Simulation summary

Q: What does DFT (PBEsol) give for Al3Ga2Sb5 [Imm2, No. 44]?
A: The average volume per atom is 29.0 Å³/atom.

Task: estimate the DFT (PBE) result for Se substituting for P in Zr2Ge2PCl [P4mm] (1 in 4).
Answer: lattice constant a 3.703 Å, c-axis lattice parameter 8.161 Å, mean dopant–neighbour distance over the 5 closest atoms 2.846 Å and volume change per atom 1.234 %

Q: What does DFT (PBEsol) give for GaP(110) surface (21.1 Å film)?
A: The average nearest-neighbor distance is 2.343 Å, the height difference between the highest and lowest nuclei in the film is 19.64 Å and the shortest interatomic distance is 2.317 Å.

Q: What does DFT (LDA) give for a 2D sheet of Ga2TeSe [Cm, No. 8] (2 layers) (remark: doubtful)?
A: The conduction band minimum below the vacuum level is 3.90 eV.

Task: estimate the MACE-MPA-0 (machine-learned potential) result for NbZrHfN3(11-20) surface [P3m1, No. 156] (8.0 Å film).
Answer: surface energy γ 2.17 J m⁻²

Q: What does DFT (PBEsol) give for the (100) surface of Au3CuSn4 [C2/m] (10.8 Å film)?
A: The mean density of states in a window of roughly ±0.2 eV centred on EF is 0.478 states/eV per atom.

Task: estimate the DFT (PBE) result for HgMg3O4 [Cmmm, No. 65].
Answer: calculated largest spacing between adjacent energy levels near the Fermi level 0.656 eV and calculated ε(lowest unoccupied) − ε(highest occupied) 0.656 eV

Task: estimate the rev-vdW-DF2 result for Ga9In2AlN12 [Cm, No. 8].
Answer: electron band mass 0.15 m_0

Q: What does DFT (PBE) give for a neutral S vacancy in a sheet of Hf3S2Se2Te2 (27-atom cell)?
A: The mean density of states in a window of roughly ±0.4 eV centred on EF is 0.319 states/eV per atom.

Task: estimate the PET-OMAD-S (machine-learned potential) result for MgZnO2 [C2/m].
Answer: average volume per atom 9.5 Å³/atom

Q: What does r2SCAN+D3(BJ) give for a neutral Bi-site vacancy (next to 4 S and 1 Te) in Bi2Sb2S3Te3 [Cm, No. 8] (30-atom cell) (remark: doubtful)?
A: The net magnetic moment of the simulation cell (spin only) is 0.259 μB and the largest local magnetic moment (spin contribution) is 0.047 μB.

Q: What does DFT (r2SCAN) give for Sn on the Ti site (site 1 of 4) in Ti2CN [Cmmm, No. 65] (12.5% Sn)?
A: The mean density of states in a window of roughly ±0.4 eV centred on EF is 0.303 states/eV per atom.

Q: What does DFT (r2SCAN) give for NiPt3Si4 [Pm]?
A: The calculated energy gap is 0.00 eV.

Q: What does DFT (PBEsol) give for the neutral Al self-interstitial in Al4Sb3P [P-43m, No. 215] (32-atom cell)?
A: The maximum host-atom displacement is 0.198 Å.

Task: estimate the DFT (PBEsol) result for ZrGeO4(010) surface [Cmmm, No. 65] (16.9 Å film).
Answer: ionization potential 7.20 eV

Task: estimate the DFT (PBEsol) result for Heusler LuCu2In [Fm-3m].
Answer: mass density 10.30 g/cc, average nearest-neighbor distance 2.795 Å, lattice constant a 6.454 Å and average distance between Cu and its 8 nearest neighbours 2.795 Å
Experimentally, LuCu2In (Fm-3m) has a = 6.509 Å (MnCu2Al type).

Q: What does RPBE give for AuLaSb2 [P4/nmm, No. 129]?
A: The mean density of states in a window of roughly ±0.4 eV centred on EF is 0.280 states/eV per atom.

Q: What does MACE-MPA-0 (machine-learned potential) give for Sn2Au(001) surface [I4/mmm, No. 139] (12.9 Å film)?
A: The surface energy γ is 0.28 J m⁻².

Task: estimate the DFT (PBE) result for CoMg3ZnO5 [Imm2].
Answer: heat of formation -2.01 eV/atom

Q: What does DFT (PBE) give for In2ScGa2AlN6 [Cm]?
A: The average volume per atom is 13.5 Å³/atom.

Task: estimate the PBE+D3(BJ) result for GaB3N3As [Cm].
Answer: calculated energy gap 0.29 eV

Q: What does r2SCAN+D3(BJ)-ATM give for As on the Si site (next to 4 Pd, 2 Pt and 2 Si) in PdPtSi2 [Pmc21, No. 26] (1 in 16)?
A: The mean density of states in a window of roughly ±0.4 eV centred on EF is 0.252 states/eV per atom.

Q: What does DFT (r2SCAN) give for a neutral C interstitial in Hf3ZrN4 [Cm] (40-atom cell, from the pure elements) (remark: doubtful: it includes the strain energy of another functional's geometry)?
A: The formation enthalpy is 4.04 eV.

Task: estimate the DFT (PBE) result for Cs2NaLiH4O4 [Cm].
Answer: average volume per atom 17.6 Å³/atom